Calculated properties

We ran r²SCAN+U+rVV10 on monoclinic Co3O4 [C2/m] and found that its ρ is 5.11 g/cm3. Experimentally, Co3O4 (spinel, Fd-3m) has a density of 6.07 g/cm³.
When alpha-Co2P2O7 is calculated with r²SCAN+U, the ΔEf is -2.13 eV atom⁻¹.
When trigonal Cr9Te16 [P-3m1] is calculated with r²SCAN+rVV10, the volume per atom is 25.6 A^3/atom.
We ran r2SCAN on Mg2IrO4 [Imma] and found that its max. atomic moment is 0.45 Bohr magnetons, its μ0M is 0.00 T and its E(lowest non-FM order) − E(FM) is -10 meV per magnetic atom.
We ran r2SCAN on MoNi14Si [Pmmm] and found that its volume per atom is 10.9 A^3/atom.
When UCo2B2 [I4/mmm] is calculated with r2SCAN, the modulus of rigidity (G) is 123 GPa and the Young's modulus (Y) is 289 GPa.
When the point defect He_i in triclinic Al8CO4N4 [P1] is calculated with r2SCAN, the E_bind (single He interstitial) is -0.45 eV and the partial atomic volume of a single added He atom is 2.6 Å3.
When orthorhombic TaNbAuN(011) [Cmcm] is calculated with r2SCAN, the surface energy γ is 2.01 J/m2.
When rhombohedral TiBe3 [R-3m] is calculated with r²SCAN+rVV10, the max. atomic moment is 0.76 Bohr magnetons, the μ0M is 0.26 T, the absolute DOS spin polarization at EF is 18 % and the E(lowest non-FM order) − E(FM) is 13 meV per magnetic atom.
When tetragonal Al4SiAs2Te [I-4] is calculated with r2SCAN, the calculated direct band gap is 1.58 eV.
We ran r2SCAN on monoclinic Zr2Se3 [C2/m] and found that its ρ is 5.99 g/cm3, its energy relative to the most stable decomposition products is 12 meV atom⁻¹, its E_coh per atom is 5.37 eV atom⁻¹ and its D(EF) is 0.50 per eV per atom.
We ran PBEsol on monoclinic Ti2Al3(11-2) [C2/m] and found that its workfunction is 4.42 eV.